| crystal | symmetry | system | theory | remark | result | experiment |
|---|---|---|---|---|---|---|
| Hf1 O8 Zr3 | P1, triclinic | Nb dopant on a Zr site | the study of a defect in HSE06 (on r2SCAN's structures) | - | HSE06 acceptor ionisation energy of the defect, measured from the top of the valence band 4.21 eV; ionisation energy of the defect's deepest level with respect to the nearer band edge (HSE06) 1.90 eV; HSE06 donor transition level of the dopant below the conduction-band minimum 1.90 eV | - |
| Ra7Co6O19 | C2/m | - | r2SCAN meta-GGA | - | mean atomic volume 14 Å³ per atom | - |
| C14 YRu2 | - | - | DFT (PBEsol) | - | elastic shear modulus 48 GPa; modulus of elasticity 132 GPa | - |
| La4 N3 | R-3m, rhombohedral | (01-15) surface | r2SCAN+rVV10 | - | E_vac − E_F 2.5 eV | - |
| Ba3 Ni1 O4 | R-3c, rhombohedral | (0001) surface | r2SCAN+rVV10 | - | E_surf 0.7 J m-2 | - |
| Ca8La8Mn7Fe8ZrO48 | P1 | - | r2SCAN+U | - | bulk elastic modulus 182 GPa | - |
| Ni3 Sb4 U3 | I-43d, cubic | - | r2SCAN meta-GGA | - | formation energy from the elements -0.6 eV/atom | - |
| F1 N1 Th1 | R-3m, rhombohedral | - | r2SCAN meta-GGA | - | bulk elastic modulus 147 GPa | - |
| As2 Mo1 O7 | P21/c, monoclinic | - | G0W0 with the Bethe-Salpeter equation (from r2SCAN) | estimated for the indirect exciton, with the direct one at 3.66 eV | calculated optical band gap (G0W0-BSE) 3.27 eV | - |
| Au7 Mg1 | Fm-3m, cubic | (111) surface | r2SCAN+rVV10 | - | E_surf 1.2 J m-2 | - |
| Ag1 In1 S5 Zn3 | P1, triclinic | (010) surface | r2SCAN+rVV10 | - | E_surf 0.5 J m-2 | - |
| Nb2CS2 | R-3m | - | r2SCAN+rVV10 | - | bulk elastic modulus 75 GPa | - |
| Cs2 Pb2 Te3 | C2/c, monoclinic | - | HSE06 hybrid DFT | - | calculated band-gap energy 1.2 eV | - |
| Zr4Co2Cd2In3 | Pbam | - | r2SCAN meta-GGA | - | bulk elastic modulus 97 GPa | - |
| Heusler Co2TiSi | - | (331) surface | r2SCAN meta-GGA | - | E_surf 2.7 J m-2 | - |
| Bi1 Cu1 O1 Se1 | P4/nmm, tetragonal | - | HSE06 with spin-orbit coupling | - | calculated band-gap energy 0.8 eV | band gap = 0.8 eV (ZrSiCuAs type, indirect) |